Calculated properties

When Ca₂Rh (space group I4/mcm, no. 140) is calculated with DFT-r2SCAN, the formation energy per atom is -0.3 eV per atom. We ran DFT (LDA) on Sr₃SeTe₂ (space group P-3m1, no. 164) and found that its harmonic mean of the directional hole effective masses is 0.358 m_0. We ran DFT-PBEsol on the Ag_Ti defect in TiSi₂ (space group P3₂12, no. 153) (1 out of 9) and found that its substitution energy E_sub is 3.0 eV. When Y₃Sc₂In₃N₈ (space group C2/m, no. 12) is calculated with r2SCAN+D3(BJ)-ATM, the calculated largest E_g near the Fermi energy is 1.709 eV and the calculated energy gap between occupied and unoccupied states is 1.709 eV. When the neutral V_Se defect in Cd₄MnSe₄Te (space group I-4, no. 82) (30-atom host supercell) is calculated with revM06, the calculated largest E_g near the Fermi energy is 3.650 eV, the calculated energy gap between occupied and unoccupied states is 3.650 eV, the net spin magnetic moment per cell is 15 μ_B and the maximum local spin moment is 4.579 μ_B. When the SrCaZnP₂ (100) surface (space group Cmc2₁, no. 36) (8.2 Å thick film) is calculated with DFT-HSE06, the conduction band minimum below the vacuum level is 2.6 eV. We ran HSEsol on the YbRu₂Si₂ (100) surface (space group I4/mmm, no. 139) (6.2 Å thick film) (remark: doubtful: it includes the strain energy of another functional's geometry) and found that its E_surf is 2.3 J/m2. When CaSb₂O₄ (space group C2/m, no. 12) is calculated with HISS, the calculated lowest direct bandgap is 4.470 eV and the harmonic mean of the directional hole effective masses is 1.245 m_0. When the (001) surface of Zr4Al (space group I4/m) (6.4 Å film) is calculated with TM (remark: doubtful: it includes the strain energy of another functional's geometry), the E_surf is 1.8 J/m2. We ran DFT-PBEsol on the (10-10) surface of Sc3Pd2Ni (space group P-3m1) (7.9 Å film) and found that its E_vac − E_F is 3.4 eV. When the neutral Vac_F defect (next to 1 Ge and 1 V) in Ge₂VF₈ (space group C2/m, no. 12) (relative to the pure elements, supercell of 33 atoms) is calculated with HSE06+D3(BJ) (remark: doubtful: it includes the strain energy of another functional's geometry), the formation enthalpy is 3.6 eV. We ran PET-OMAD-S+D3(BJ) (machine-learned potential) on a two-dimensional (2D) nanosheet of YInI₆ (space group C2, no. 5) (2-layer stack) and found that its energy of cleavage is 0.4 J/m2.